Q: What does DFT-PBEsol give for tetragonal CoNi2Ga [P4/mmm, tetragonal]?
A: The a is 3.513 Å, the unit-cell edge length c is 3.570 Å, the ρ_calc is 9.271 g/cm3 and the average nearest-neighbor distance is 2.484 Å.

Q: What does DFT-PBEsol give for MnFeCo2Ni6 [P21/m]?
A: The a is 7.822 Å, the b-axis lattice constant is 3.472 Å, the unit-cell edge length c is 7.855 Å, the ρ_calc is 9.042 g/cm3, the average nearest-neighbor distance is 2.436 Å and the β (conventional cell) is 90.34 deg.